KLuF4 (11-20) surface (R-3m), 5.8 Å thick layer | PBEsol | CBM depth below vacuum: 2.03 eV
diamond cubic Si (Fd-3m), (111) surface, 12.6 Å film, hydrogen-capped | PBE | CBM depth below vacuum: 3.78 eV
gallium aluminum arsenide Ga<sub>2</sub>AlAs<sub>3</sub> (P3m1, #156), (11-20) surface, 8.0 Å thick | WC | CBM depth below vacuum: 3.95 eV
C, P substituting for C in a sheet, 3.12% P | PBEsol | CBM depth below vacuum: 4.29 eV